Simulation summary

[PBEsol] boundary diffusion of C along the Σ13 (510)[001] symmetric tilt GB in body-centered cubic Mo (remark: the same calculation in r2SCAN missed its lab check): segregation energy from its most stable site in bulk Mo (negative if bound) = -2.66 eV